{"formula": "α-cristobalite SiO2(101) with 4.9 single silanols per nm²", "case": "band of the O-H stretch of weakly hydrogen-bonded OH bonded to Si (one mode per cell) at the reacting site before the step O-HfBr3* + H2S → O-HfBr2(SH)* + HBr (earlier: HfBr4 binds at O-H and loses Br as HBr), 1.6 nm² cell", "xc": "rev-vdW-DF2", "remark": "such values missed their lab check in r2SCAN+rVV10", "harmonic wavenumber [cm-1]": 3478}